Calculated properties

compound  space group  case  theory  remark  result
RbKZnO2  I4mm  -  AK13  -  relative permittivity εr (electronic contribution, averaged over directions) 2.519; long-wavelength index of refraction (isotropic average) 1.587
TiPtO4  I41md  -  SevenNet-l3i5 (machine-learned potential)  -  elastic stiffness c44 82.24 GPa; ν (Hill average) 0.355; longitudinal sound velocity vl (polycrystalline) 6.483 km s⁻¹; transverse elastic wave velocity in the polycrystal 3.076 km s⁻¹; elastic Debye temperature θD 461.2 K
Sc2LiCuO4  R-3m  1 + 1 superlattice  HSE03  -  calculated bandgap energy 3.4 eV
BaSe2S  P-421m  uniaxial [100] strain of -1%  DFT (r2SCAN)  -  cell volume per atom 28 Å³ per atom
SnGeSi  Cm  -  DFT-PBEsol  doubtful: it relaxed to a cell whose proportions differ from the given one's by over 8%  cell volume per atom 25 Å³ per atom
ZrZnIn2  P4/mmm  -  DFT (r2SCAN)  -  volumetric mass density 8.019 g/cm³; average nearest-neighbour interatomic distance 3.043 Å; lattice parameter a 4.320 Å; cell parameter along the c axis 4.286 Å; mean bond length between the In site and its 12 nearest neighbours 3.047 Å
Sc3Au2Zn  P4/mmm  -  hybrid DFT (HSE06)  -  calculated bandgap energy 0.0 eV
MoPt4  I4/m  -  optB86b-vdW  -  calculated bandgap energy 0.0 eV
TaPdNi2Ge2  P4mm  -  DFT (r2SCAN)  -  cell volume per atom 14 Å³ per atom
Sr3PdAs4  Immm  (001) in-plane biaxial strain of -1.2%  DFT-PBEsol  -  DOS within ~0.2 eV of EF 0.307 states/eV per atom; E_strain 2.170 meV atom⁻¹; mean biaxial stress (tension positive) -1.084 GPa
Mg2CdZn2Se5  R3m  -  hybrid DFT (HSE06)  -  E_f -1.1 eV per atom
LiCuGa2Se2S2  C2  -  r2SCAN+rVV10  -  cell volume per atom 20 Å³ per atom